Computed values

PBEsol+DMFT gives trigonal Fe5Ga in P-3m1 a calculated band gap Eg of 0.00 eV.

DFT-r2SCAN gives rhombohedral Y4Cu2ZnGa in R-3m a lattice constant a of 4.979 Å, a unit-cell parameter c of 24.47 Å, a theoretical density of 5.859 g/cc and a mean nearest-neighbour (NN) spacing of 3.014 Å.

DFT-PBEsol gives trigonal Pt2Tl3 in P-3m1 a lowest optical phonon frequency at Γ (imaginary shown as negative) of 57.83 cm⁻¹.

optB86b-vdW predicts that monoclinic Ta2RhTe6 in C2/m (remark: doubtful: it includes the strain energy of another functional's geometry) has a heat of formation of -0.31 eV/atom.

r²SCAN+D3(BJ) gives MnFeSe2 in P-4m2 a net spin moment of 1.01 μ_B/atom.

GLLB-SC predicts that hexagonal KCdCO3F in P-6m2 (under an applied pressure of 1.5 GPa) has an electron band mass of 0.49 mₑ.

PBEsol+DMFT predicts that hexagonal LuTiZr6 in P-6m2 has a largest long-lived d-shell local moment in the paramagnetic state of 0.168 μ_B, an instantaneous d-shell moment (maximum over sites) of 1.645 μ_B and an effective mass enhancement of 1.048.

DFT-r2SCAN predicts that tetragonal ordered Sc2Si0.5Ge0.5O5 in I-4m2 (sheared by +4.5% between the [110] and [001] axes) has an elastic strain energy of 7.161 meV atom⁻¹ and a σ_shear of 3.967 GPa.

DFT-PBEsol gives rhombohedral SrGaB2O6 in R-3 a DOS within ~0.2 eV of EF of 0.701 states/eV per atom.

DFT-HSE06 gives monoclinic SnReS4 in C2/m a DOS within ~0.2 eV of EF of 0.141 states/eV per atom, a spin polarisation in the vicinity of the Fermi level of 54.32 % and a highest spin moment of any atom of 2.023 μ_B.

DFT-PBEsol gives orthorhombic Cr5Co3 in Cmmm a theoretical density of 8.432 g/cc, a mean nearest-neighbour (NN) spacing of 2.357 Å, a lattice constant a of 5.850 Å, a length of lattice vector b of 7.688 Å, a unit-cell parameter c of 3.825 Å and a Co-site bond length averaged over the 14 nearest neighbours of 2.572 Å.

DFT-PBEsol gives cubic Fe2CoGe in F-43m (ε_biax = +2% in the (110) plane, all other strains zero) a DOS within ~0.2 eV of EF of 0.546 states/eV per atom, a mean carrier speed at the Fermi energy of 3.491 10⁵ m/s, a spin polarisation in the vicinity of the Fermi level of 14.67 %, a highest spin moment of any atom of 2.656 μ_B, a magnetocrystalline anisotropy energy E_MCA (positive favors an easy axis) of -0.006 meV atom⁻¹ and a magnetocrystalline anisotropy constant K (K > 0 for an easy axis) of -0.080 MJ/m³.

DFT-PBEsol predicts that tetragonal Au3Ge in I4/mmm has a bulk modulus of 142 GPa.

vdW-DF3-opt2 predicts that YZnSn in P63/mmc (+1% biaxial strain in the (0001) plane) has a DOS within ~0.2 eV of EF of 0.500 states/eV per atom.

DFT (LDA) predicts that rhombohedral Pd6Te5S in R32 has a DOS within ~0.4 eV of EF of 0.510 states/eV per atom.

DFT (LDA) gives SnNi5 in P-62m a DOS within ~0.2 eV of EF of 1.415 states/eV per atom and a highest spin moment of any atom of 0.000 μ_B.

HSE06+BSE predicts that zinc-blende magnesium selenide has a reflectance at 589 nm of 17.63 % and a RI at 589 nm of 2.448. In experiments on MgSe (rock salt, Fm-3m), the refractive index is 2.44 (at 589 nm).

MACE-MPA-0 (machine-learned potential) predicts that orthorhombic La3NbO7 in Cmcm (+0.8% [010] uniaxial strain) has an elastic strain energy of 0.388 meV atom⁻¹ and a σ (uniaxial, tension positive) of 1.020 GPa.

B1WC predicts that AgAuGeO2 in C2/c has a calculated band gap Eg of 1.71 eV.

DFT-HSE06 gives tetragonal Pb2RuTaO6 in P4/mmm (under an applied pressure of 15 GPa) a net spin moment of 0.10 μ_B/atom.

DFT-PBEsol gives trigonal Sr3Mg2Ag2Sb4 in P-3m1 a Hill-averaged shear modulus GH of 28.68 GPa, an aggregate Young's modulus Y (VRH) of 71.06 GPa, an elastic tensor component C11 of 99.82 GPa, an elastic tensor component C12 of 37.93 GPa, an elastic tensor component C13 of 22.87 GPa and an elastic tensor component C33 of 59.70 GPa.

PET-OMat-S (machine-learned potential) predicts that ThCr2Si2-type NpCo2Si2 has a V/N of 14.5 Å³/atom.

SevenNet-0 (machine-learned potential) predicts that Co3Pt4Cu5 in P3m1 has a bulk modulus of 160 GPa.

DFT-HSE06 predicts that PbZn3SSe3 in Pmm2 (+1.5% uniaxial strain along [010], other dimensions held) has a calculated min. direct gap of 2.324 eV and a hole effective mass (harmonic mean over directions) of 0.673 mₑ.